trigonal Li$_{3}$LaAs$_{2}$ in P$\bar{3}$m1, #164
functional: r²SCAN
one-dimensional rms displacement of Li atoms at 0 K: 0.094 angstrom
one-dimensional rms displacement of La atoms at 0 K: 0.036 angstrom
one-dimensional rms displacement of As atoms at 0 K: 0.043 angstrom

cubic Yb$_{4}$Mg$_{4}$Fe$_{3}$H$_{22}$ in P$\bar{4}$3m, #215
functional: r2SCAN + SOC
remark: The undoped crystal's own electrons and holes change the coefficient by 10 μV/K or more up to 10²¹ per cm³ at 300 K, up to 10²¹ at 600 K and up to 10²¹ at 900 K, and the second set's often at heavier doping and lower temperature too. Those values, of which some even have their sign reversed, hang on the gap, and on giving electrons and holes the same relaxation time. r2SCAN can close a real gap. HSE06 gives these bands a gap of 1.35 eV; The holes are so heavy that they may hop rather than move in bands, which the calculation assumes
intrinsic carrier density at 300 K: 8.1e+20 cm⁻³
intrinsic carrier density at 600 K: 1.9e+21 cm⁻³
intrinsic carrier density at 900 K: 3.2e+21 cm⁻³

orthorhombic Ca$_{2}$MgSbAs in Cmc2$_{1}$, #36
functional: r2SCAN+rVV10
heat of formation: -1.17 eV atom⁻¹

trigonal Ba$_{3}$Ge$_{6}$O$_{9}$N$_{4}$ in P3, #143, holes
functional: HSE06 + SOC
remark: The holes are so heavy that they may hop rather than move in bands, which the calculation assumes
maximum S²σ/τ at 300 K: 5.8 ×10¹⁰ W/(m K² s)
maximum S²σ/τ at 600 K: 4.6 ×10¹⁰ W/(m K² s)
maximum S²σ/τ at 900 K: 3.7 ×10¹⁰ W/(m K² s)